Computed values

Crystal, Space group, Theory, Remark, Mixing energy relative to SiO2 and TiO2 in the P3221 structure [meV/atom]
Ti2SiO6, "C2, #5", HSE06 hybrid DFT, doubtful: it includes the strain energy of another functional's geometry, 9.727
TiSi2O6, "C2, #5", HSE06 hybrid DFT, doubtful: it includes the strain energy of another functional's geometry, 7.643